First-principles data

According to PBEsol+DMFT, substitutional ruthenium on the germanium site in CuAl2-type iron digermanide (site fraction 1/16) has a maximum long-time d-shell magnetic moment in the paramagnetic phase of 1.022 Bohr magnetons and a largest unscreened (instantaneous) d-shell local moment of 1.937 Bohr magnetons.

According to HSE03, a 2D sheet of Mo<sub>2</sub>WS<sub>6</sub> has an EA of 4.30 eV.

According to HSE06, substitutional sulfur on the oxygen site (1-fold site) in trigonal V<sub>2</sub>TiBaO<sub>8</sub> (space group P-3m1) (site fraction 1/24) has a computed largest gap near E<sub>F</sub> of 2.964 eV and a computed energy gap between occupied and unoccupied states of 2.964 eV.

At the r²SCAN level, the tetragonal Fe<sub>4</sub>YAs<sub>2</sub>(100) surface (space group P4<sub>2</sub>/mnm) (film thickness 7.1 Å) shows a total magnetic moment per atom of 1.64 μB per atom.

At the PBEsol level, a neutral antimony monovacancy (site 2 of 2) in tetragonal Sr<sub>8</sub>Sb<sub>5</sub>Te (space group I-4) (cell size N<sub>atoms</sub> = 28) shows a density of states within about 0.4 eV of the Fermi energy of 0.109 states/eV per atom.

At the PBEsol level, a neutral palladium-on-calcium antisite defect in tetragonal AuPd<sub>3</sub>Ca<sub>2</sub>Si<sub>4</sub> (space group P-4m2) (30-atom supercell, elemental reference states) shows an E<sub>f</sub> of 2.43 eV.

According to HSE12s, orthorhombic Cu<sub>2</sub>CoSc<sub>3</sub> (space group Cmmm) has a computed E<sub>gap</sub> of 0.00 eV.

According to TASK, B19 PdTi has a density of states within about 0.2 eV of the Fermi energy of 0.910 states/eV per atom and a mean carrier speed at the Fermi energy of 3.553 10⁵ m/s.